Simulation summary

crystal  functional  result
I4/mmm Gd2BiO2(101) on R-3c Ga2O3(01-12)  r2SCAN+rVV10  shortest nearest-neighbour distance across the interface 1.89 Å; dipole-induced potential shift at the interface -2.54 eV
cobalt monoboride (110) on tin telluride (100)  r2SCAN+rVV10  shortest nearest-neighbour distance across the interface 2.22 Å; dipole-induced potential shift at the interface 0.964 eV
Fm-3m Au(111) on I41/a SrZnF4(101)  r2SCAN+rVV10  shortest nearest-neighbour distance across the interface 2.43 Å; dipole-induced potential shift at the interface -0.623 eV
Pnma IrSi(010) on R-3m Sb2Te3(0001)  r2SCAN+rVV10  shortest nearest-neighbour distance across the interface 2.60 Å; dipole-induced potential shift at the interface 0.597 eV
titanium trialuminide (112) on CuBS₂ (101)  r2SCAN+rVV10  shortest nearest-neighbour distance across the interface 2.35 Å; dipole-induced potential shift at the interface -0.112 eV
P4/nmm TaMoN(001) on I-4 ZnAl2Te4(100)  r2SCAN+rVV10  shortest nearest-neighbour distance across the interface 2.83 Å; dipole-induced potential shift at the interface -2.68 eV
copper (100) on calcium bromide (100), lattice match 4  r2SCAN+rVV10  shortest nearest-neighbour distance across the interface 2.48 Å; dipole-induced potential shift at the interface -0.784 eV
Im-3m Nb(110) on C2/c Ta2O5(100), fit 2  r2SCAN+rVV10  shortest nearest-neighbour distance across the interface 2.13 Å; dipole-induced potential shift at the interface 0.145 eV
tantalum nitride (10-10) (P-6m2) on GaO₂H (100)  r2SCAN+rVV10  shortest nearest-neighbour distance across the interface 2.14 Å; dipole-induced potential shift at the interface 0.132 eV
barium zirconate (110) on cuprous oxide (110)  r2SCAN+rVV10  shortest nearest-neighbour distance across the interface 1.80 Å
vanadium (100) on cadmium telluride (100)  r2SCAN+rVV10  shortest nearest-neighbour distance across the interface 2.62 Å; dipole-induced potential shift at the interface 0.128 eV
molybdenum (111) on Ca₃Ti₂O₇ (100)  r2SCAN+rVV10  shortest nearest-neighbour distance across the interface 1.97 Å; dipole-induced potential shift at the interface 2.37 eV
P4/mbm Ta3B2(110) on P41212 SiO2(101)  r2SCAN+rVV10  shortest nearest-neighbour distance across the interface 2.15 Å; dipole-induced potential shift at the interface -1.38 eV
cubic copper(I) iodide (110) on cubic carbon (110)  r2SCAN+rVV10  shortest nearest-neighbour distance across the interface 2.08 Å
copper germanide (100) on yttrium orthoferrite (110)  r2SCAN+rVV10  shortest nearest-neighbour distance across the interface 1.88 Å; dipole-induced potential shift at the interface 0.465 eV
Co₂MnAl (100) on Ca₂PI (10-14)  r2SCAN+rVV10  shortest nearest-neighbour distance across the interface 2.30 Å; dipole-induced potential shift at the interface 1.79 eV